Within optB88-vdW, SnZn4Se5 [I-4m2] is found to have a directionally averaged hole effective mass (harmonic mean) of 0.977 m_0.
Cu3SnO4 [Pc, no. 7] was studied in PBEsol, where its magnetization M equals 0.13 Bohr magnetons per atom.